DFT results

Calculations on an N dangling bond (backed by two Si) near the interface of nitrided SiO2 on Si(001) (1.9 Å into the amorphous SiO2 from interface 2, total charge -1, reaction: N-H → bare N + H in a nearby bond) with HSE06 (remark: one path at one site in one model; not checked against measurements) yield an energy of the transition state relative to the neutral passivated site alone and an electron at the conduction edge of Si of 3.56 eV.